Calculated properties

Task: estimate the PET-MAD-S 1.6 (machine-learned potential) result for TaScB2 (No. 31).
Answer: ΔHf -0.8 eV atom⁻¹

Task: estimate the PET-MAD-S 1.6+D3(BJ) (machine-learned potential) result for AlBN2 (No. 31).
Answer: ΔHf -1.2 eV atom⁻¹

Task: estimate the DFT-PBE result for a freestanding sheet of As2SeS2.
Answer: ΔHf -0.1 eV atom⁻¹

Task: estimate the DFT-PBE result for Sc2AlN3 (C2/m) (remark: doubtful: it includes the strain energy of another functional's geometry).
Answer: ΔHf -1.5 eV atom⁻¹

Q: What does DFT-PBEsol give for Co8FeSe6S2 (No. 139)?
A: The ΔHf is -0.4 eV atom⁻¹.

Q: What does AM05 give for HgK4AsP (No. 160)?
A: The ΔHf is -0.5 eV atom⁻¹.

Task: estimate the DFT-PBEsol result for In2AlScO6 (No. 146).
Answer: ΔHf -2.4 eV atom⁻¹

Task: estimate the DFT-PBEsol result for Ag3Cd2Mg (No. 164) (remark: doubtful: it includes the strain energy of another functional's geometry).
Answer: ΔHf -0.1 eV atom⁻¹

Q: What does DFT-PBE give for BaSn (Cmcm)?
A: The ΔHf is -0.7 eV atom⁻¹.

Task: estimate the SevenNet-l3i5 (machine-learned potential) result for ReLiSrBaO6 (No. 216).
Answer: ΔHf -2.3 eV atom⁻¹

Task: estimate the DFT-PBE result for pyrite-type RuO2 (remark: doubtful: it includes the strain energy of another functional's geometry).
Answer: ΔHf -1.0 eV atom⁻¹
In the lab, RuO2 (P42/mnm) shows a formation enthalpy of -72 kcal/mol (298 K).

Task: estimate the PBE+D3(BJ) result for SbI3Cl8 (P-1).
Answer: ΔHf -0.6 eV atom⁻¹